formula	system	functional	remark	isotropic ¹⁷O HFCC [MHz]	A_dip(¹⁷O) (A∥ = A_iso + 2A_dip) [MHz]
low quartz (silica)	silicon vacancy (V_Si), charge -3, spin 1/2, about C1 symmetry, nucleus: O with 2 Si at 1.59 to 1.65 Å, 4.97 Å from the atom with the most spin	r2SCAN on HSE06 geometries	HSE06, which gave the structure, may spread the hole too far; in a test radical the isotropic part was over 25% off the all-electron value	-14.7	-2.63